DFT results

| Crystal | System | Method | Remark | Quadrupole coupling C_Q of ⁷¹Ga [MHz] | Field-gradient asymmetry η |
|---|---|---|---|---|---|
| a-InGaZnO4 at a low density of 5.24 g/cm³ | Ga atom (bonded to 4 O; 3.34 Å from the defect) at interstitial H (charge -1; as H on metal; nearest metals Zn at 1.6 Å, In at 2.0 Å, Ga at 2.9 Å, Ga at 3.1 Å and In at 3.3 Å) | DFT (r2SCAN) | such values missed their lab check; a learned potential made the glass; usually not the lowest form at this charge | -19.4 | 0.58 |